methanol vapor adsorbed on unpassivated W(110), non-dissociative adsorption, θ = 0.88 nm⁻² / r2SCAN+rVV10 / length of the shortest adsorbate-to-surface O-W bond 2.22 Å / largest change in d(C–O) from the free to the adsorbed molecule 0.026 Å / largest change in d(O–H) from the free to the adsorbed molecule 0.009 Å / largest change in d(C–H) from the free to the adsorbed molecule -0.008 Å